| Formula | Symmetry | System | Method | Remark | Result |
|---|---|---|---|---|---|
| ordered Ga₀.₈₇₅Al₀.₁₂₅As | F4̄3m | Au_{Ga} defect, ordered compound, not a random alloy, Wyckoff site 4a, 4 × As at d_avg = 2.46 Å, Δμi = 0 for every element i (relative to the pure element) | rev-vdW-DF2 with HSE06 band edges | not checked against measurements | formation energy with Fermi level in mid gap 1.94 eV; most stable charge with Fermi level in mid gap -1 e |
| H-terminated Ge(110) | - | reaction SiH3CH3(g) + H* → SiH2CH3* + H2(g) (exchange with a surface group; the two bonds swap partners) at a surface Ge atom, cell cross-section 1.36 nm² parallel to the surface | transition-state theory on ωB97M-V//r2SCAN+rVV10 | not checked against measurements | log10 of the rate of crossing the barrier in s⁻¹ (from the gas at 1 Torr, per free site, 300 °C) -18.2; log10 of the rate of crossing the barrier in s⁻¹ (from the gas at 1 Torr, per free site, 400 °C) -15.1; log10 of the rate of crossing the barrier in s⁻¹ (from the gas at 1 Torr, per free site, 500 °C) -12.8; log10 of the rate constant of crossing the barrier in s⁻¹ (from the adsorbed state, 300 °C) -10.1; log10 of the rate constant of crossing the barrier in s⁻¹ (from the adsorbed state, 400 °C) -6.8; log10 of the rate constant of crossing the barrier in s⁻¹ (from the adsorbed state, 500 °C) -4.4 |